## freestanding HfO$_{2}$ membrane with (010) faces and 6 cation layers, derived from the monoclinic P21/c polymorph, surface cell: 2 × 1, adsorbates: none
r2SCAN+rVV10 results
remark: this method missed its lab check
Δd_1,2/d$_{bulk}$ (cation layers counted from the surface, average of both surfaces): -8.2 %
Δd_2,3/d$_{bulk}$ (cation layers counted from the surface, average of both surfaces): 2.0 %
Δd_3,4/d$_{bulk}$ (cation layers counted from the surface, average of both surfaces): -0.8 %